Simulation summary

double perovskite Ca₂InNbO₆ was studied in revPBE, where its electronic permittivity equals 4.80. NaCl-type BrNa (on the r2SCAN+D4 structure) was studied in r²SCAN, where its electronic permittivity equals 2.73. In experiments on BrNa (Fm-3m), the electronic permittivity is 2.62 (NaCl structure, square of refractive index).